Compound & Space group & Case & Theory & Result \\
\hline
hexagonal Hf$_3$O & P6$_3$22 & (11$\bar{2}$0)-oriented surface, 8.3 Å thick layer & r2SCAN meta-GGA & average nearest-neighbor distance ⟨d$_{NN}$⟩ 2.216 Å; separation of the film's two opposite outermost atomic planes 7.017 Å; minimum atomic pair distance r$_{min}$ 2.125 Å \\
monoclinic Sc$_3$Se$_2$S$_2$ & C2/m & (0 0 1)-oriented surface, 19.1 Å thick layer & r2SCAN meta-GGA & average nearest-neighbor distance ⟨d$_{NN}$⟩ 2.609 Å; separation of the film's two opposite outermost atomic planes 17.89 Å; minimum atomic pair distance r$_{min}$ 2.503 Å \\
TaNbMoP3 & Amm2 & (010) surface, 4.9 Å film & r2SCAN meta-GGA & average nearest-neighbor distance ⟨d$_{NN}$⟩ 2.460 Å; separation of the film's two opposite outermost atomic planes 3.775 Å; minimum atomic pair distance r$_{min}$ 2.267 Å \\
hexagonal BaGaAl & P$\bar{6}$m2 & (11$\bar{2}$0)-oriented surface, 4.4 Å thick layer & r2SCAN meta-GGA & average nearest-neighbor distance ⟨d$_{NN}$⟩ 2.756 Å; separation of the film's two opposite outermost atomic planes 2.476 Å; minimum atomic pair distance r$_{min}$ 2.387 Å \\
YAgOSe & R-3m & (11-20) surface, 5.9 Å film & HSE06 hybrid DFT & average nearest-neighbor distance ⟨d$_{NN}$⟩ 2.388 Å; separation of the film's two opposite outermost atomic planes 4.835 Å; minimum atomic pair distance r$_{min}$ 2.136 Å \\
Pd$_4$Ag$_3$ & - & (101) film, ≈8-Å-thick layer, film plane {771} in the underlying cubic frame, outermost Ag exchanged for Zn & DFT (PBEsol) & average nearest-neighbor distance ⟨d$_{NN}$⟩ 2.638 Å; z$_{max}$ − z$_{min}$ of the atomic positions 7.465 Å; nearest-neighbor distance between a substituted site and the rest of the film 2.508 Å \\
tetragonal IrCoGa$_2$ & P4/mmm & (1 1 0)-oriented surface, 4.2 Å thick layer & r2SCAN meta-GGA & average nearest-neighbor distance ⟨d$_{NN}$⟩ 2.533 Å; separation of the film's two opposite outermost atomic planes 2.405 Å; minimum atomic pair distance r$_{min}$ 2.528 Å \\
orthorhombic Ti$_3$C$_2$N & Immm & (0 1 0)-oriented surface, 4.3 Å thick layer & r2SCAN meta-GGA & average nearest-neighbor distance ⟨d$_{NN}$⟩ 2.066 Å; separation of the film's two opposite outermost atomic planes 2.193 Å; minimum atomic pair distance r$_{min}$ 2.040 Å \\
Zr3RhPd2Al3 & P-62m & (10-10) surface, 12.4 Å film & r2SCAN meta-GGA & average nearest-neighbor distance ⟨d$_{NN}$⟩ 2.626 Å; separation of the film's two opposite outermost atomic planes 10.63 Å; minimum atomic pair distance r$_{min}$ 2.526 Å \\
monoclinic RhNiCu$_2$ & C2/m & (0 1 0)-oriented surface, 5.1 Å thick layer & DFT (PBEsol) & average nearest-neighbor distance ⟨d$_{NN}$⟩ 2.432 Å; separation of the film's two opposite outermost atomic planes 3.691 Å; minimum atomic pair distance r$_{min}$ 2.417 Å \\
TiNb & P4/nmm & (001) surface, 6.4 Å film & r2SCAN meta-GGA & average nearest-neighbor distance ⟨d$_{NN}$⟩ 2.772 Å; separation of the film's two opposite outermost atomic planes 4.634 Å; minimum atomic pair distance r$_{min}$ 2.772 Å \\
trigonal CoAl & P3m1 & (11$\bar{2}$0)-oriented surface, 8.0 Å thick layer & r2SCAN meta-GGA & average nearest-neighbor distance ⟨d$_{NN}$⟩ 2.397 Å; separation of the film's two opposite outermost atomic planes 7.035 Å; minimum atomic pair distance r$_{min}$ 2.320 Å \\
tetragonal TiNiGe$_2$ & P4/nmm & (1 0 0)-oriented surface, 3.7 Å thick layer & DFT (PBEsol) & average nearest-neighbor distance ⟨d$_{NN}$⟩ 2.406 Å; separation of the film's two opposite outermost atomic planes 2.542 Å; minimum atomic pair distance r$_{min}$ 2.383 Å \\
tetragonal Pt$_8$Ni & I4/mmm & (0 0 1)-oriented surface, 5.8 Å thick layer & r2SCAN meta-GGA & average nearest-neighbor distance ⟨d$_{NN}$⟩ 2.675 Å; separation of the film's two opposite outermost atomic planes 3.844 Å; minimum atomic pair distance r$_{min}$ 2.596 Å \\
orthorhombic HfWO$_4$ & Cmmm & (1 0 0)-oriented surface, 13.5 Å thick layer & r2SCAN meta-GGA & average nearest-neighbor distance ⟨d$_{NN}$⟩ 1.970 Å; separation of the film's two opposite outermost atomic planes 13.23 Å; minimum atomic pair distance r$_{min}$ 1.884 Å \\
tetragonal LaRu$_2$Sb$_2$ & I4/mmm & (1 0 1)-oriented surface, 8.2 Å thick layer & r2SCAN meta-GGA & average nearest-neighbor distance ⟨d$_{NN}$⟩ 2.616 Å; separation of the film's two opposite outermost atomic planes 7.511 Å; minimum atomic pair distance r$_{min}$ 2.524 Å \\
W2IrRh & P4/mmm & (110) surface, 7.7 Å film & r2SCAN meta-GGA & average nearest-neighbor distance ⟨d$_{NN}$⟩ 2.642 Å; separation of the film's two opposite outermost atomic planes 5.711 Å; minimum atomic pair distance r$_{min}$ 2.621 Å \\
rhombohedral Ca$_4$MgTe$_5$ & R$\bar{3}$m & (11$\bar{2}$0)-oriented surface, 4.4 Å thick layer & HSE06 hybrid DFT & average nearest-neighbor distance ⟨d$_{NN}$⟩ 2.929 Å; separation of the film's two opposite outermost atomic planes 2.632 Å; minimum atomic pair distance r$_{min}$ 2.741 Å \\
monoclinic Sr$_2$SnS$_3$ & C2/c & (0 0 1)-oriented surface, 15.9 Å thick layer & HSE06 hybrid DFT & average nearest-neighbor distance ⟨d$_{NN}$⟩ 2.730 Å; separation of the film's two opposite outermost atomic planes 14.59 Å; minimum atomic pair distance r$_{min}$ 2.573 Å \\
tetragonal Ti$_2$PdSi$_2$ & P4/mbm & (1 0 0)-oriented surface, 9.3 Å thick layer & r2SCAN meta-GGA & average nearest-neighbor distance ⟨d$_{NN}$⟩ 2.457 Å; separation of the film's two opposite outermost atomic planes 8.128 Å; minimum atomic pair distance r$_{min}$ 2.309 Å \\
monoclinic NbTi$_2$Mo$_2$S$_{10}$ & Cm & sheet, layer count 2 & r2SCAN+D3(BJ) & average nearest-neighbor distance ⟨d$_{NN}$⟩ 2.418 Å; z$_{max}$ − z$_{min}$ of the atomic positions 9.184 Å; average layer spacing d$_{avg}$ 6.025 Å \\
tetragonal CoPt & I4$_1$/amd & (1 0 1)-oriented surface, 10.0 Å thick layer & DFT (PBEsol) & average nearest-neighbor distance ⟨d$_{NN}$⟩ 2.576 Å; separation of the film's two opposite outermost atomic planes 9.019 Å; minimum atomic pair distance r$_{min}$ 2.537 Å \\
tetragonal CuAl$_5$ & P4/mmm & (1 0 1)-oriented surface, 5.4 Å thick layer & r2SCAN meta-GGA & average nearest-neighbor distance ⟨d$_{NN}$⟩ 2.624 Å; separation of the film's two opposite outermost atomic planes 4.509 Å; minimum atomic pair distance r$_{min}$ 2.516 Å \\
tetragonal MgHf$_4$Zr$_5$ & P4/mmm & (1 1 0)-oriented surface, 8.9 Å thick layer & r2SCAN meta-GGA & average nearest-neighbor distance ⟨d$_{NN}$⟩ 3.002 Å; separation of the film's two opposite outermost atomic planes 6.978 Å; minimum atomic pair distance r$_{min}$ 2.990 Å \\